We ran HSE06 on RbTlCoO₃ (P1̄, no. 2) and found that its sizes of the largest moments within atomic spheres (Co) is 2.46 μB.
We ran HSE06 on Sr2AgCuF8 (P-1) and found that its sizes of the largest moments within atomic spheres (Cu) is 0.81 μB and its sizes of the largest moments within atomic spheres (Ag) is 0.62 μB.
When Rb₂BaU₂O₇ (I4/mmm, no. 139) is calculated with HSE06, the sizes of the largest moments within atomic spheres (U) is 0.83 μB.
We ran HSE06 on Cs₃CaF₇ (Cm, no. 8) and found that its sizes of the largest moments within atomic spheres (F) is 0.49 μB.